[optB88-vdW] Pd12 Sc3 Sn1 [P4/mmm]: DOS within ~0.4 eV of E_F = 0.617 states/eV per atom
[r2SCAN] vanadyl molybdate [P4/n], gadolinium dopant on a molybdenum site (Gd_{Mo}), on 1 of 4 sublattice sites: spin polarisation in the vicinity of the Fermi level = 41.63 %, total magnetization of the cell = 7.929 μ_B, maximum local spin moment = 6.759 μ_B
[r2SCAN+D3(BJ)-ATM] Sc2PBi [R-3m], neutral P vacancy, 28-atom cell: DOS within ~0.4 eV of E_F = 0.390 states/eV per atom
[mBEEF] Co1 Mn1 Ru1 Si1 [F-43m], neutral antisite cobalt on the ruthenium sublattice (Co_{Ru}), 32-atom supercell, elemental reference states (remark: doubtful: it includes the strain energy of another functional's geometry): energy of formation = -0.08 eV
[BEEF-vdW] As4 Mo1 V1 [Cm] (remark: doubtful: it includes the strain energy of another functional's geometry): E_form = -0.26 eV/atom
[AM05] Ba1 Cr1 O7 P2 [P-1], neutral oxygen vacancy (V_{O}) (site 3 of 7), 44 atoms per supercell: total magnetization of the cell = 16 μ_B, maximum local spin moment = 3.717 μ_B
[r2SCAN] Yb4Bi3 [I-43d], neutral Yb vacancy, 28-atom cell: avg. 1NN radial relaxation around the defect (+ outward, − inward) = -0.033 Å, displacement d_max of the most displaced host atom = 0.311 Å
[vdW-DF-C09] Cu2 Pt2 Y1 [I4/mmm], neutral interstitial copper (Cu_{i}), 25-atom supercell, elemental reference states (remark: doubtful: it includes the strain energy of another functional's geometry): energy of formation = 0.42 eV
[r2SCAN+D3(BJ)-ATM] filled skutterudite BaOs4Sb12, neutral xenon in an interstitial position (Xe_{i}), 34 atoms per supercell (remark: doubtful: the cell, or its vacuum, may be too small for this result): DOS within ~0.4 eV of E_F = 0.312 states/eV per atom
[HSE06] Mo4 Nb3 W4 [C2/m]: calculated energy gap = 0.00 eV
[MACE-MPA-0 (machine-learned potential)] Ni3 Sb1 Sn2 (100) surface [Cmcm], 17.7 Å thin film: surface formation energy = 1.12 J/m^2
[r2SCAN+SOC] Hf1 Mo1 Zn1 Zr1 (110) surface [P4mm], 4.8 Å thin film: DOS within ~0.2 eV of E_F = 0.848 states/eV per atom
[PBEsol] ordered In0.8Al0.2P0.4Sb0.6 (100) surface [C2], 19.5 Å thin film: CBM depth below vacuum = 3.55 eV
[rev-vdW-DF2] Mg3Sn5O8 [Cmm2], sheet, 2 layers: harmonic average of the effective mass of holes over crystal directions = 1.200 m_0
[PBEsol] Ag1 Cu1 Ir1 Mg3 Y3 [P3], neutral antisite iridium on the magnesium sublattice (Ir_{Mg}), 27 atoms per supercell: DOS within ~0.4 eV of E_F = 0.708 states/eV per atom
[rev-vdW-DF2] B1 Ga1 P1 Sb1 [P3m1], silicon dopant on a phosphorus site (Si_{P}), on 1 of 9 sublattice sites (remark: doubtful: it includes the strain energy of another functional's geometry): substitutional energy = 1.03 eV
[WC] Bi1 Ga2 P1 [I-42d], neutral phosphorus vacancy (V_{P}), 32 atoms per supercell: calculated E_gap (HOMO-LUMO) = 0.000 eV
[r2SCAN+D3(BJ)+SOC] Ca2 Pd6 Sn1 [P-3m1]: volume per atom = 18.6 Å³ per atom
[LDA] Ba2 Ge3 Ni1 Pt4 [P-4m2], neutral antisite nickel on the germanium sublattice (Ni_{Ge}) (4-fold site), 30 atoms per supercell: DOS within ~0.4 eV of E_F = 0.752 states/eV per atom
[r2SCAN] molybdenum mononitride [P6_3/mmc]: DOS within ~0.4 eV of E_F = 0.386 states/eV per atom
[PBEsol] monoclinic Cu2SiS3 [Cc], molybdenum dopant on a silicon site (Mo_{Si}), on 1 of 6 sublattice sites: substitutional energy = 1.27 eV
[r2SCAN] Cd2 Ge1 Se4 [I-4], arsenic dopant on a selenium site (As_{Se}), on 1 of 20 sublattice sites: total magnetization of the cell = 1 μ_B, maximum local spin moment = 0.395 μ_B
[GAM] Co2 Mn1 Si1 [P4/mmm]: DOS within ~0.4 eV of E_F = 0.505 states/eV per atom, maximum local spin moment = 3.213 μ_B [measured: Co2 Mn1 Si1 (L21, Fm-3m): ordered moment = 3.6 μB (for Mn)]
[PBEsol] dimagnesium germanide [P31m], lithium dopant on a magnesium site (Li_{Mg}) (4-fold site), on 1 of 18 sublattice sites: DOS within ~0.4 eV of E_F = 0.251 states/eV per atom